r²SCAN-D4//ωB97X-D3(BJ) predicts that an intermediate in the gas-phase ligand-exchange reaction PtF6 + SiH2I2 → PtF5I + SiH2FI (triplet, whose only reacting bonds are the old Pt-F and the new Si-F) (remark: not checked against measurements; strong spin-orbit coupling is left out) has a H_rel (298 K, separated reactants as zero) of -202.1 kJ mol⁻¹.
PW6B95-D3(BJ)//ωB97X-D3(BJ) predicts that the initial complex of WOF4 with SiH2Cl2 on the gas-phase ligand-exchange pathway to WH(O)F3 + SiHCl2F (S = 0) (remark: not checked against measurements) has a H_rel (298 K, separated reactants as zero) of -28.8 kJ mol⁻¹.
PBE0-D3(BJ)//ωB97X-D3(BJ) gives the reactant complex of the gas-phase protolysis Pt(CH3)2(cod) + CH3CH2OH → Pt(CH3CH2O)(CH3)(cod) + CH4 (singlet; cod: 1,5-cyclooctadiene) (remark: not checked against measurements) a H_rel (298 K, separated reactants as zero) of -28.5 kJ mol⁻¹.
PW6B95-D3(BJ)//ωB97X-D3(BJ) predicts that the reactant complex of the gas-phase ligand exchange Cu(dmap)2 + Al(CH3)3 → Cu(dmap)(CH3) + Al(dmap)(CH3)2 (doublet; dmap: 1-dimethylamino-2-propoxide) (remark: not checked against measurements) has a H_rel (298 K, separated reactants as zero) of -153.5 kJ mol⁻¹.
r²SCAN-D4//ωB97X-D3(BJ) predicts that the exit-channel complex of the gas-phase PtF6 + SiCl3 → PtF5 + SiCl3F abstraction (doublet state) (remark: not checked against measurements; strong spin-orbit coupling is left out) has a H_rel (298 K, separated reactants as zero) of -479.6 kJ mol⁻¹.
r²SCAN-D4//ωB97X-D3(BJ) predicts that an intermediate of the gas-phase protolysis PtCl2(CO)2 + CH3C(O)OH → Pt(CH3C(O)O)Cl(CO)2 + HCl (2S + 1 = 1, sole reacting bonds: old H-O, new Pt-O) (remark: not checked against measurements) has a H_rel (298 K, separated reactants as zero) of 13.6 kJ mol⁻¹.
r²SCAN-D4//ωB97X-D3(BJ) gives the entrance-channel complex of gas-phase protonolysis, WO2Cl2 + CH3C(O)OH → WO2(CH3C(O)O)Cl + HCl (S = 0) (remark: not checked against measurements) a H_rel (298 K, separated reactants as zero) of -71.8 kJ mol⁻¹.
PBE0-D3(BJ)//ωB97X-D3(BJ) gives the initial complex of IrCl3 with SiH(CH3)3 on the gas-phase ligand-exchange pathway to IrHCl2 + SiCl(CH3)3 (2S+1 = 3) (remark: not checked against measurements; strong spin-orbit coupling is left out) a H_rel (298 K, separated reactants as zero) of -141.8 kJ mol⁻¹.
r²SCAN-D4//ωB97X-D3(BJ) gives the product complex of the gas-phase protonolysis Zr(N(CH3)2)4 + HCl → Zr(N(CH3)2)3Cl + HN(CH3)2 (S = 0) (remark: not checked against measurements) a H_rel (298 K, separated reactants as zero) of -178.7 kJ mol⁻¹.
PBE0-D3(BJ)//ωB97X-D3(BJ) gives the initial complex of ReF6 with AlCl3 on the gas-phase ligand-exchange pathway to ReClF5 + AlCl2F (doublet state) (remark: not checked against measurements; strong spin-orbit coupling is left out) a H_rel (298 K, separated reactants as zero) of -39.6 kJ mol⁻¹.
PW6B95-D3(BJ)//ωB97X-D3(BJ) predicts that an intermediate in the gas-phase ligand-exchange reaction Rh(CH2CHCH2)(CO)2 + SiCl(CH3)3 → RhCl(CO)2 + Si(CH2CHCH2)(CH3)3 (singlet state, reacting bonds present: old Rh–C and new Rh–Cl only) (remark: not checked against measurements) has a H_rel (298 K, separated reactants as zero) of 54.6 kJ mol⁻¹.
PW6B95-D3(BJ)//ωB97X-D3(BJ) predicts that the reactant complex of the gas-phase abstraction Ir(acac)3 + CH3 → Ir(CH3C(O)CHC(CH2)O)(acac)2 + CH4 (doublet; acac: acetylacetonate) (remark: not checked against measurements) has a H_rel (298 K, separated reactants as zero) of -7.7 kJ mol⁻¹.
PW6B95-D3(BJ)//ωB97X-D3(BJ) predicts that the reactant complex of the gas-phase ligand exchange Pt(CH2CHCH2)2 + AlH3 → PtH(CH2CHCH2) + AlH2(CH2CHCH2) (singlet) (remark: not checked against measurements) has a H_rel (298 K, separated reactants as zero) of -76.0 kJ mol⁻¹.
PW6B95-D3(BJ)//ωB97X-D3(BJ) gives the reactant complex of the gas-phase ligand exchange Sc(acac)3 + AlH3 → ScH(acac)2 + AlH2(acac) (singlet; acac: acetylacetonate) (remark: not checked against measurements) a H_rel (298 K, separated reactants as zero) of -108.3 kJ mol⁻¹.
ωB97M-V//ωB97X-D3(BJ) predicts that an intermediate of the gas-phase oxidative addition Rh(EtCp)(CO) + CH4 → RhH(EtCp)(CH3)(CO) (singlet state, old and new bonds both present) (remark: not checked against measurements) has a H_rel (298 K, separated reactants as zero) of -46.2 kJ mol⁻¹.
ωB97M-V//ωB97X-D3(BJ) gives the reactant complex of the gas-phase ligand exchange SiH2I2 + Al(N(CH3)2)3 → SiHI2N(CH3)2 + AlH(N(CH3)2)2 (S = 0) (remark: not checked against measurements) a H_rel (298 K, separated reactants as zero) of -46.1 kJ mol⁻¹.
r²SCAN-D4//ωB97X-D3(BJ) gives the entrance-channel complex of the gas-phase BBr2OCH3 + CH3OH → BBr(OCH3)2 + HBr protolysis (S = 0) (remark: not checked against measurements) a H_rel (298 K, separated reactants as zero) of -31.2 kJ mol⁻¹.
ωB97M-V//ωB97X-D3(BJ) predicts that the reactant complex of the gas-phase abstraction Ir(MeCp)(chd) + O → Ir(cyclo[CH2CHCHCHCHCH])(MeCp) + OH (triplet; chd: 1,3-cyclohexadiene) (remark: not checked against measurements) has a H_rel (298 K, separated reactants as zero) of -171.7 kJ mol⁻¹.
r²SCAN-D4//ωB97X-D3(BJ) gives the product-side complex in the gas-phase protolytic ligand exchange Ni(CH2CHCH2)2 + PH3 → Ni(CH2CHCH2)(PH2) + CH3CHCH2 (S = 0) (remark: not checked against measurements) a H_rel (298 K, separated reactants as zero) of -58.3 kJ mol⁻¹.
PBE0-D3(BJ)//ωB97X-D3(BJ) predicts that the reactant complex of the gas-phase ligand exchange MoO2(acac)2 + Zn(C2H5)2 → MoO2(C2H5)(acac) + Zn(C2H5)(acac) (singlet; acac: acetylacetonate) (remark: not checked against measurements) has a H_rel (298 K, separated reactants as zero) of -52.4 kJ mol⁻¹.
PW6B95-D3(BJ)//ωB97X-D3(BJ) predicts that the reactant complex of the gas-phase abstraction Ta(CH3)3Cl2 + CF3 → Ta(CH2)(CH3)2Cl2 + CHF3 (doublet) (remark: not checked against measurements) has a H_rel (298 K, separated reactants as zero) of -7.2 kJ mol⁻¹.
ωB97M-V//ωB97X-D3(BJ) (ωB97X-V for some structures) predicts that the reactant complex of the gas-phase ligand exchange Ni(tmeda)Cl2 + SiH2I2 → Ni(tmeda)ClI + SiH2ClI (triplet; tmeda: tetramethylethylenediamine) (remark: not checked against measurements) has a H_rel (298 K, separated reactants as zero) of -32.4 kJ mol⁻¹.
r²SCAN-D4//ωB97X-D3(BJ) gives an intermediate of the gas-phase ligand exchange TaH3Cp2 + AlH3 → TaH4Cp + AlH2Cp (singlet, with both the old and the new bonds) (remark: not checked against measurements) a H_rel (298 K, separated reactants as zero) of -15.6 kJ mol⁻¹.
r²SCAN-D4//ωB97X-D3(BJ) predicts that the reactant complex of the gas-phase abstraction Pt(CH3)2(cod) + NH2 → Pt(CH2)(CH3)(cod) + NH3 (doublet; cod: 1,5-cyclooctadiene) (remark: not checked against measurements) has a H_rel (298 K, separated reactants as zero) of -43.8 kJ mol⁻¹.
ωB97M-V//ωB97X-D3(BJ) predicts that the entrance-channel complex of the gas-phase Ni(CH3O)Cl + CH3OH → Ni(CH3O)2 + HCl protolysis (2S+1 = 3) (remark: not checked against measurements) has a H_rel (298 K, separated reactants as zero) of -77.5 kJ mol⁻¹.
r²SCAN-D4//ωB97X-D3(BJ) predicts that an intermediate in the gas-phase ligand-exchange reaction Sn(CH3)Cl + Al(CH3)3 → Sn(CH3)2 + Al(CH3)2Cl (singlet state, old and new bonds both present) (remark: not checked against measurements) has a H_rel (298 K, separated reactants as zero) of -95.2 kJ mol⁻¹.
ωB97M-V//ωB97X-D3(BJ) gives the entrance-channel complex of the gas-phase MoOCl3 + N2H4 → MoO(NH2NH)Cl2 + HCl protolysis (doublet state) (remark: not checked against measurements) a H_rel (298 K, separated reactants as zero) of -139.6 kJ mol⁻¹.
PBE0-D3(BJ)//ωB97X-D3(BJ) predicts that the entrance-channel complex of the gas-phase NbF5 + PH3 → Nb(PH2)F4 + HF protolysis (S = 0) (remark: not checked against measurements) has a H_rel (298 K, separated reactants as zero) of -48.7 kJ mol⁻¹.
ωB97M-V//ωB97X-D3(BJ) predicts that the product-side complex in the gas-phase protolytic ligand exchange SiH2I2 + CH3C(O)OH → SiH2IOC(CH3)(O) + HI (S = 0) (remark: not checked against measurements) has a H_rel (298 K, separated reactants as zero) of -23.1 kJ mol⁻¹.
PW6B95-D3(BJ)//ωB97X-D3(BJ) predicts that the reactant complex of the gas-phase reaction Ru(cyclo[CHCHCHCHN])(EtCp) + SiF(OSiH3)3 → Ru(cyclo[CHCHCHCHN])F + Si(OSiH3)3(cyclo[C(CH2CH3)CHCHCHCH]) (singlet; second reactant: a molecular model of a fluoride; surface modeled: silica) (remark: not checked against measurements) has a H_rel (298 K, separated reactants as zero) of -41.7 kJ mol⁻¹.
r²SCAN-D4//ωB97X-D3(BJ) gives the reactant complex of the gas-phase protolysis Pt(CH3)2(cod) + CH3CH(CH3)OH → Pt(CH3CH(CH3)O)(CH3)(cod) + CH4 (singlet; cod: 1,5-cyclooctadiene) (remark: not checked against measurements) a H_rel (298 K, separated reactants as zero) of -29.5 kJ mol⁻¹.
r²SCAN-D4//ωB97X-D3(BJ) gives the reactant-complex minimum on the gas-phase potential energy surface for the oxidative addition MoCl4 + H2S → MoH(SH)Cl4 (2S+1 = 3) (remark: not checked against measurements) a H_rel (298 K, separated reactants as zero) of -45.0 kJ mol⁻¹.